Simulation summary

## V_O containing one H in amorphous In_1Ga_1Zn_4O_x, H bound to a pair of Zn atoms at distances of 1.65 and 1.77 Å, q = -1, no O closer to H than the one at 2.55 Å
r2SCAN results
remark: a learned potential made the glass; this method's wavenumbers just missed their lab check
highest harmonic wavenumber of H: 1512 cm-1
Bader charge of H: -0.44 e

## cubic yttria in Ia-3, germanium in an interstitial position, at the energy minimum of the migration path
HSE06 results
remark: not checked against measurements
lowest principal value of the elastic dipole (positive if it expands the crystal) (charge +4, Fermi level at the valence band top): 19.6 eV
middle principal value of the elastic dipole (positive if it expands the crystal) (charge +4, Fermi level at the valence band top): 21.2 eV
highest principal value of the elastic dipole (positive if it expands the crystal) (charge +4, Fermi level at the valence band top): 24.3 eV

## a-HfO2 with a surface OH coverage of 6.7 per nm², bis(cyclopentadienyl)dimethylhafnium adsorbed on a full inhibitor layer of aniline (bound by aniline + OH* → C6H6N* + H2O; 4.2 per nm²), less one molecule per cell,, 10 Pa gas pressure, 1.19 nm² cell
transition-state theory on HSE06-D3(BJ)//r²SCAN+rVV10 results
remark: not checked against measurements; one patch of a glass that a learned potential made; with estimated vibrations
log10 of the equilibrium fractional coverage by the intact molecule, ignoring reactions (250 °C): -6.6

## gas-phase abstraction reaction of SiH2I2 with CH3 to give SiH2I and CH3I
r²SCAN-D4//ωB97X-D3(BJ) results
reaction enthalpy at 298 K: 70.4 kJ/mol

## free pair of neutral iodine and cesium atoms, zero of energy at infinitely separated atoms, lowest electronic state obtained
scalar-relativistic r²SCAN results
remark: not checked against measurements
interaction energy (2.4 Å apart): 0.474 eV
interaction energy (2.6 Å apart): -1.742 eV
interaction energy (2.8 Å apart): -2.923 eV

## a-TiO2 with a surface OH coverage of 4.1 per nm², reaction EtOH → OEt* + H* (by O-H scission; EtOH = ethanol), 10 Pa gas pressure, 1.46 nm² cell
transition-state theory on rev-vdW-DF2//r²SCAN+rVV10 results
remark: this method missed its lab check on sticking probabilities; one patch of a glass that a learned potential made; the saddle may be that of another motion; with estimated vibrations
log10 of the rate constant of the reaction from the adsorbed state in s⁻¹ (250 °C): 9.2

## gas-phase abstraction Ru(dmpd)2 + OH → Ru(CH3C(CH2)CHC(CH2)CH2)(dmpd) + H2O, dmpd: 2,4-dimethylpentadienyl
PBE0-D3(BJ)//ωB97X-D3(BJ) results
remark: the same calculation in ωB97M-V missed its lab check on activation energies
activation enthalpy at 298 K (from separated reactants, doublet path): -28.8 kJ/mol

## ZrN in Fm-3m, Ag on Zr's site, rich limits set by the pure elements or spontaneous vacancies, ignoring other compounds
optB86b-vdW on r²SCAN geometries results
remark: not checked against measurements
solution energy (Zr-rich, Ag from bulk Ag): 4.74 eV
solution energy (N-rich, Ag from bulk Ag): 1.92 eV

## a-In–Ga–Zn–O with cation ratio In:Ga:Zn = 1:2:1, In atom (bonded to 6 O at 2.05 to 2.49 Å), non-defective cell, melt-quench realization 4
r²SCAN with semicore states results
remark: such values missed their lab check, which had only other elements; a learned potential made the glass
quadrupole coupling C_Q of ¹¹⁵In: 238 MHz

## gaseous Ba(OMe)2
PBE0-D3(BJ) results
Ba-O distance (centre to ligand): 2.252 Å
intrinsic atomic orbital charge on the central Ba: 1.95 e
Bader charge on the central Ba: 1.59 e

## bare (0001) surface of α-Al2O3, C atom (bonded to 2 H, C and Al; C-C 1.54 Å, C-Al 1.99 Å) of intact adsorbed AlEt3, surface coverage 0.73 nm⁻²
HSE06 ΔSCF on r²SCAN+rVV10 geometries results
remark: its lab check passed, but had no case like this; at best metastable, as a reacted form is lower
core-level C 1s binding energy (from the vacuum level of the adsorbate-free surface, calibrated to one measured line): 288.67 eV

## the gas-phase protolysis Pt(acac)2 + N2H4 → Pt(NH2NH)(acac) + Hacac, Hacac: acetylacetone (enol), acac: acetylacetonate
ωB97M-V//ωB97X-D3(BJ) results
Eckart tunneling factor at the highest transition state (100 °C): 1
Eckart tunneling factor at the highest transition state (200 °C): 1
Eckart tunneling factor at the highest transition state (300 °C): 1
Eckart tunneling factor at the highest transition state (400 °C): 1

## a-In–Ga–Zn–O with cation ratio In:Ga:Zn = 2:2:1, O atom (bonded to 2 In and 2 Ga; 3.33 Å from the defect) at interstitial H (charge -1; as a hydroxyl; nearest metals Ga at 2.4 Å, Zn at 2.6 Å, Zn at 2.6 Å, In at 2.8 Å and Ga at 2.9 Å)
r2SCAN results
remark: not checked against measurements; a learned potential made the glass; it may ionize in a larger cell; metals trap two of the electrons, and in HSE06 such forms are almost never as stable as charge +1; without the cell's charged background, about 0.2 eV higher per unit of positive charge; with the core hole its sign may differ
initial-state O 1s binding-energy shift (relative to its element's mean in the defect-free film): -0.19 eV
initial-state O 1s binding-energy shift (relative to the same atom without the defect): 0.01 eV

## copper in Fm-3m, unsupported (110) film with a thickness of 0.25 nm, made, 2 atomic layers thick, [001] transport direction, T = 300 K
r2SCAN results
remark: not checked against measurements
ballistic conductance per width: 4.42 G₀/nm
ballistic conductance per cross-sectional area: 1.36 ×10¹⁵ S/m²
ratio to the bulk's ballistic conductance per area: 1.22
ratio to the bulk's conductivity (at the same constant relaxation time): 1.20

## Ta(C2H5)Br4(ads) → TaBr4(ads) + C2H5(ads) on Al3Ta(110) with Al termination
optB88-vdW//rev-vdW-DF2 results
remark: the same calculation in rev-vdW-DF2 missed its lab check; the barrier may be too low, as DFT didn't follow the whole path
activation barrier from the adsorbed reactant: 0.18 eV

## (10-13) twin interface in WC-type MoP
LAK + Landauer transport results
remark: the same calculation in r2SCAN missed its lab check on pure metals' clean boundaries
specific resistance: 1.58 fΩ m²
mean electron reflection probability: 53.0 %
Landauer conductance per area: 0.3358 ×10¹⁵ S/m²